DFT results

r2SCAN meta-GGA gives YRhAl3 (space group No. 62) an electric field gradient Vzz at Y of 6.02 ×10²¹ V/m², a η of the EFG at Y of 0.50, an electric field gradient Vzz at Rh of -2.86 ×10²¹ V/m² and a η of the EFG at Rh of 0.79.
r²SCAN+rVV10 predicts that PaICl (space group No. 12) has an electric field gradient Vzz at I of 10.3 ×10²¹ V/m², a η of the EFG at I of 0.10, a magnitude of e²qQ/h at the I site of 171 MHz, a highest pure quadrupole resonance frequency of iodine of 51.2 MHz, an electric field gradient Vzz at Cl of -0.82 ×10²¹ V/m² and a η of the EFG at Cl of 0.31.
r²SCAN+U predicts that YFeO3 (space group No. 194) has an electric field gradient Vzz at Y of 11.7 ×10²¹ V/m², a η of the EFG at Y of 0.00, an electric field gradient Vzz at Fe of -10.7 ×10²¹ V/m² and a η of the EFG at Fe of 0.24.
r2SCAN meta-GGA gives Cs4K3Au3O2 (space group No. 71) an electric field gradient Vzz at O of -2.32 ×10²¹ V/m², a η of the EFG at O of 0.28, a magnitude of e²qQ/h at the O site of 1.44 MHz and a highest pure quadrupole resonance frequency of oxygen of 0.424 MHz.
r2SCAN meta-GGA gives Pd3Pt2Bi2 (space group No. 12) an electric field gradient Vzz at Bi of -7.65 ×10²¹ V/m², a η of the EFG at Bi of 0.68, a magnitude of e²qQ/h at the Bi site of 78.1 MHz and a highest pure quadrupole resonance frequency of bismuth of 12.5 MHz.
r2SCAN meta-GGA gives ZrMn5Al (space group No. 62) an electric field gradient Vzz at Zr of -3.79 ×10²¹ V/m², a η of the EFG at Zr of 0.50, a magnitude of e²qQ/h at the Zr site of 16.1 MHz, a highest pure quadrupole resonance frequency of zirconium of 4.63 MHz, an electric field gradient Vzz at Al of 0.97 ×10²¹ V/m² and a η of the EFG at Al of 0.59.
r2SCAN meta-GGA gives BaCuZnGa (space group No. 160) an electric field gradient Vzz at Ba of -16.9 ×10²¹ V/m², a η of the EFG at Ba of 0.00, a magnitude of e²qQ/h at the Ba site of 96.4 MHz, a highest pure quadrupole resonance frequency of barium of 48.2 MHz, an electric field gradient Vzz at Cu of 6.43 ×10²¹ V/m² and a η of the EFG at Cu of 0.00.
r2SCAN meta-GGA gives CaPd4Al6 (space group P-6m2) an electric field gradient Vzz at Ca of -1.53 ×10²¹ V/m², a η of the EFG at Ca of 0.00, a magnitude of e²qQ/h at the Ca site of 1.51 MHz and a highest pure quadrupole resonance frequency of calcium of 0.324 MHz.
r2SCAN meta-GGA predicts that K3Na4Si3(BF4)F18 (space group No. 44) has an electric field gradient Vzz at B of -0.06 ×10²¹ V/m², a η of the EFG at B of 0.13, a magnitude of e²qQ/h at the B site of 0.059 MHz and a highest pure quadrupole resonance frequency of boron of 0.030 MHz.
r2SCAN meta-GGA predicts that YSc2AgO (space group No. 123) has an electric field gradient Vzz at O of -0.52 ×10²¹ V/m², a η of the EFG at O of 0.00, a magnitude of e²qQ/h at the O site of 0.319 MHz and a highest pure quadrupole resonance frequency of oxygen of 0.096 MHz.
r²SCAN+rVV10 predicts that Y2SiBr2 (space group No. 164) has an electric field gradient Vzz at Y of 1.08 ×10²¹ V/m², a η of the EFG at Y of 0.00, an electric field gradient Vzz at Si of -0.30 ×10²¹ V/m², a η of the EFG at Si of 0.00, an electric field gradient Vzz at Br of -1.89 ×10²¹ V/m² and a η of the EFG at Br of 0.00.
r2SCAN meta-GGA predicts that Mg3Ag7Ga2 (space group I4/mmm) has an electric field gradient Vzz at Ga of 2.11 ×10²¹ V/m², a η of the EFG at Ga of 0.00, a magnitude of e²qQ/h at the Ga site of 8.72 MHz and a highest pure quadrupole resonance frequency of gallium of 4.36 MHz.
r²SCAN+rVV10 gives UCI (space group No. 12) an electric field gradient Vzz at C of -2.20 ×10²¹ V/m², a η of the EFG at C of 0.11, an electric field gradient Vzz at I of 6.92 ×10²¹ V/m², a η of the EFG at I of 0.66, a magnitude of e²qQ/h at the I site of 115 MHz and a highest pure quadrupole resonance frequency of iodine of 32.2 MHz.
r2SCAN meta-GGA predicts that BaCu2Zn (space group R3m) has an electric field gradient Vzz at Ba of -13.5 ×10²¹ V/m², a η of the EFG at Ba of 0.00, a magnitude of e²qQ/h at the Ba site of 77.2 MHz, a highest pure quadrupole resonance frequency of barium of 38.6 MHz, an electric field gradient Vzz at Zn of 8.68 ×10²¹ V/m² and a η of the EFG at Zn of 0.00.
r2SCAN meta-GGA gives MgRuF6 (space group P-31c) an electric field gradient Vzz at Mg of -0.70 ×10²¹ V/m², a η of the EFG at Mg of 0.32, a magnitude of e²qQ/h at the Mg site of 3.36 MHz, a highest pure quadrupole resonance frequency of magnesium of 0.989 MHz, an electric field gradient Vzz at Ru of 25.1 ×10²¹ V/m² and a η of the EFG at Ru of 0.05.
r2SCAN meta-GGA predicts that LaFeCoB2 (space group No. 119) has an electric field gradient Vzz at Co of 4.01 ×10²¹ V/m², a η of the EFG at Co of 0.00, a magnitude of e²qQ/h at the Co site of 40.8 MHz, a highest pure quadrupole resonance frequency of cobalt of 8.74 MHz, an electric field gradient Vzz at B of 1.12 ×10²¹ V/m² and a η of the EFG at B of 0.22.
r2SCAN meta-GGA predicts that Ra3MgTaNbO9 (space group No. 156) has an electric field gradient Vzz at Mg of -0.103 ×10²¹ V/m², a η of the EFG at Mg of 0.00, a magnitude of e²qQ/h at the Mg site of 0.497 MHz, a highest pure quadrupole resonance frequency of magnesium of 0.149 MHz, an electric field gradient Vzz at Ta of 2.67 ×10²¹ V/m² and a η of the EFG at Ta of 0.00.
r2SCAN meta-GGA gives ScMgIn (space group No. 189) an electric field gradient Vzz at Sc of 2.37 ×10²¹ V/m², a η of the EFG at Sc of 0.77, a magnitude of e²qQ/h at the Sc site of 12.6 MHz, a highest pure quadrupole resonance frequency of scandium of 2.53 MHz, an electric field gradient Vzz at Mg of -0.27 ×10²¹ V/m² and a η of the EFG at Mg of 0.58.
r2SCAN meta-GGA predicts that Zr6MoRh5 (space group No. 65) has an electric field gradient Vzz at Mo of -0.75 ×10²¹ V/m², a η of the EFG at Mo of 0.49, a magnitude of e²qQ/h at the Mo site of 0.400 MHz and a highest pure quadrupole resonance frequency of molybdenum of 0.115 MHz.
r2SCAN meta-GGA predicts that KPO3 (space group No. 62) has an electric field gradient Vzz at K of 2.21 ×10²¹ V/m², a η of the EFG at K of 0.88, a magnitude of e²qQ/h at the K site of 3.23 MHz, a highest pure quadrupole resonance frequency of potassium of 1.81 MHz, an electric field gradient Vzz at P of -8.44 ×10²¹ V/m² and a η of the EFG at P of 0.58.
r2SCAN meta-GGA gives UCu4Au (space group No. 216) an electric field gradient Vzz at Cu of -4.18 ×10²¹ V/m², a η of the EFG at Cu of 0.07, a magnitude of e²qQ/h at the Cu site of 22.3 MHz and a highest pure quadrupole resonance frequency of copper of 11.1 MHz.
r2SCAN meta-GGA gives RuTeSe (space group No. 43) an electric field gradient Vzz at Se of 23.4 ×10²¹ V/m² and a η of the EFG at Se of 0.24.
r2SCAN meta-GGA gives Pd9Pt2Zn (space group P4/mmm) an electric field gradient Vzz at Zn of -0.16 ×10²¹ V/m², a η of the EFG at Zn of 0.00, a magnitude of e²qQ/h at the Zn site of 0.464 MHz and a highest pure quadrupole resonance frequency of zinc of 0.139 MHz.
r²SCAN+rVV10 predicts that La7ZnCl12 (space group No. 148) has an electric field gradient Vzz at Zn of 4.55 ×10²¹ V/m², a η of the EFG at Zn of 0.00, a magnitude of e²qQ/h at the Zn site of 13.4 MHz and a highest pure quadrupole resonance frequency of zinc of 4.03 MHz.